DFT results

* amorphous Ga2O3, O atom (of a hydroxyl; neighbours Ga at 1.96 Å (which has 5 O), Ga at 2.12 Å (4 O); H at 0.967 Å; 0.97 Å from the defect) at interstitial H (charge -1; as a hydroxyl; nearest metals Ga at 2.4 Å, Ga at 2.7 Å, Ga at 3.6 Å, Ga at 3.7 Å and Ga at 3.7 Å): HSE06 on r2SCAN geometries (remark: such values missed their lab check; a learned potential made the glass; metals trap two of the electrons, and in HSE06 such forms are almost never as stable as charge +1) quadrupole coupling C_Q of ¹⁷O -7.40 MHz, field-gradient asymmetry η 0.51
* amorphous In-Ga-Zn oxide (In:Ga:Zn = 2:1:2), O atom (bonded to 1 In, 1 Ga and 1 Zn; 3.44 Å from the defect) at an O vacancy holding one H (charge +1; as H on metal; the missing O was bonded to 2 In and 2 Zn; nearest metals In at 2.1 Å, In at 2.3 Å, Zn at 2.5 Å, Zn at 3.1 Å and In at 3.7 Å): LAK on r2SCAN geometries (remark: such values missed their lab check; a learned potential made the glass) quadrupole coupling C_Q of ¹⁷O 3.86 MHz
* InGaZnO4 with an amorphous structure, O atom (bonded to 1 Ga and 2 Zn at 1.79 to 2.05 Å), quenched structure 3, no defects: r2SCAN with semicore states (remark: such values missed their lab check; a learned potential made the glass; the sign means little, as η is near 1) quadrupole coupling C_Q of ¹⁷O 4.45 MHz
* In2O3 with an amorphous structure, O atom (bonded to 4 In; 3.88 Å from the defect) at interstitial H (charge +1; as a hydroxyl; nearest metals In at 2.5 Å, In at 2.6 Å, In at 2.7 Å, In at 2.7 Å and In at 2.7 Å): LAK on r2SCAN geometries (remark: such values missed their lab check; a learned potential made the glass) quadrupole coupling C_Q of ¹⁷O 1.75 MHz
* a-InGaO (In:Ga = 1:2), O atom (bonded to 1 In and 3 Ga at 1.86 to 2.16 Å), quenched structure 1, no defects: r2SCAN meta-GGA (remark: such values missed their lab check; a learned potential made the glass) quadrupole coupling C_Q of ¹⁷O 2.63 MHz, field-gradient asymmetry η 0.69
* amorphous In-Ga-Zn oxide (In:Ga:Zn = 4:2:3), O atom (bonded to 1 In and 2 Ga at 1.82 to 2.39 Å), defect-free, quenched sample 4: r2SCAN with semicore states (remark: such values missed their lab check; a learned potential made the glass) quadrupole coupling C_Q of ¹⁷O -4.66 MHz
* non-crystalline In–Ga–Zn oxide with [In]:[Ga]:[Zn] = 2:1:3, O atom (bonded to 3 In and 1 Zn; 2.89 Å from the defect) at interstitial H (charge -1; as a hydroxyl; nearest metals Zn at 2.5 Å, Zn at 2.5 Å, Zn at 2.6 Å, In at 2.7 Å and In at 2.7 Å): r2SCAN meta-GGA (remark: such values missed their lab check; a learned potential made the glass; metals trap two of the electrons, and in HSE06 such forms are almost never as stable as charge +1; includes a lasting rearrangement of the glass) quadrupole coupling C_Q of ¹⁷O 3.50 MHz, field-gradient asymmetry η 0.21
* amorphous In-Ga-Zn oxide (In:Ga:Zn = 3:2:1), O atom (bonded to 1 In and 2 Ga; 3.49 Å from the defect) at interstitial H (charge +1; as a hydroxyl; nearest metals Zn at 2.4 Å, Ga at 2.5 Å, In at 2.6 Å, In at 2.9 Å and Ga at 3.0 Å): r2SCAN meta-GGA (remark: such values missed their lab check; a learned potential made the glass) quadrupole coupling C_Q of ¹⁷O 4.56 MHz, field-gradient asymmetry η 0.15
* amorphous In-Ga-Zn oxide (In:Ga:Zn = 4:1:1), O atom (bonded to 1 In, 1 Ga and 2 Zn; 3.59 Å from the defect) at interstitial H (charge -1; as H on metal; nearest metals In at 1.8 Å, In at 2.5 Å, In at 2.9 Å, Zn at 3.3 Å and Zn at 3.5 Å): HSE06 on r2SCAN geometries (remark: such values missed their lab check; a learned potential made the glass; usually not the lowest form at this charge; includes a lasting rearrangement of the glass) quadrupole coupling C_Q of ¹⁷O 3.04 MHz
* non-crystalline In–Ga–Zn oxide with [In]:[Ga]:[Zn] = 2:1:1, O atom (bonded to 2 In and 1 Ga at 1.87 to 2.17 Å) (the higher in coupling of 2 such), quenched structure 7, no defects: LAK on r2SCAN geometries (remark: such values missed their lab check; a learned potential made the glass) quadrupole coupling C_Q of ¹⁷O 4.86 MHz
* a-InZnO (In:Zn = 2:1), O atom (bonded to 3 In and 1 Zn at 1.99 to 2.17 Å), quenched structure 1, no defects: LAK on r2SCAN geometries (remark: such values missed their lab check; a learned potential made the glass) quadrupole coupling C_Q of ¹⁷O 1.23 MHz
* non-crystalline In–Ga–Zn oxide with [In]:[Ga]:[Zn] = 1:1:2, O atom (bonded to 1 In, 1 Ga and 1 Zn; 2.85 Å from the defect) at interstitial H (charge -1; as H on metal; nearest metals Ga at 1.6 Å, Zn at 2.1 Å, Zn at 3.0 Å, In at 3.2 Å and Zn at 3.3 Å): HSE06 on r2SCAN geometries (remark: such values missed their lab check; a learned potential made the glass; usually not the lowest form at this charge; includes a lasting rearrangement of the glass) quadrupole coupling C_Q of ¹⁷O 4.64 MHz
* non-crystalline In–Ga–Zn oxide with [In]:[Ga]:[Zn] = 1:2:1, O atom (bonded to 1 In and 2 Ga; 3.90 Å from the defect) at an O vacancy holding one H (charge -1; as H on metal; the missing O was bonded to 1 Ga and 3 Zn; nearest metals Zn at 1.7 Å, Zn at 1.8 Å, Zn at 2.3 Å, Ga at 2.8 Å and In at 3.5 Å): LAK on r2SCAN geometries (remark: such values missed their lab check; a learned potential made the glass; metals trap two of the electrons, and in HSE06 such forms are almost never as stable as charge +1) quadrupole coupling C_Q of ¹⁷O 4.31 MHz
* non-crystalline In–Ga–Zn oxide with [In]:[Ga]:[Zn] = 5:1:6, O atom (bonded to 1 In and 3 Zn; 3.26 Å from the defect) at an O vacancy holding one H (charge -1; as H on metal; the missing O was bonded to 1 In, 1 Ga and 1 Zn; nearest metals In at 1.7 Å, In at 2.0 Å, In at 2.3 Å, Zn at 2.3 Å and Zn at 3.7 Å): HSE06 on r2SCAN geometries (remark: such values missed their lab check; a learned potential made the glass; the structure isn't a minimum in HSE06; metals trap two of the electrons, and in HSE06 such forms are almost never as stable as charge +1) quadrupole coupling C_Q of ¹⁷O 2.32 MHz
* a-GaZnO (Ga:Zn = 5:1), O atom (bonded to 3 Ga; 3.02 Å from the defect) at an O vacancy (charge 0; the missing O was bonded to 3 Ga; nearest metals Ga at 1.5 Å, Ga at 1.6 Å, Ga at 2.2 Å, Ga at 3.4 Å and Ga at 3.7 Å): r2SCAN meta-GGA (remark: such values missed their lab check; a learned potential made the glass) quadrupole coupling C_Q of ¹⁷O 4.88 MHz, field-gradient asymmetry η 0.60
* a-InZnO (In:Zn = 1:3), O atom (bonded to 3 In and 1 Zn at 2.04 to 2.26 Å), quenched structure 4, no defects: LAK on r2SCAN geometries (remark: such values missed their lab check; a learned potential made the glass) quadrupole coupling C_Q of ¹⁷O 2.36 MHz